First-principles data

Formula; Space group; Functional; dip position in the reflection spectrum [nm]; Reflectance at the dip [%]
SrMg3Rh2; No. 191; r2SCAN; 440; 49
Ba4RhCu2Zn; No. 187; r2SCAN+rVV10; 400; 37